First-principles data

r2SCAN+U shifted to the HSE06 gap run on CrVMo2O6 [R3] finished: theoretical optical absorption onset relative to E_g = 0.01 eV, direct absorption edge (α = 10 μm⁻¹) = 2.51 eV, linear absorption coefficient (direct transitions, 589 nm) = 3.0 per μm, theoretical maximum power conversion efficiency of a 0.5 μm thick solar cell from direct absorption = 20.5 %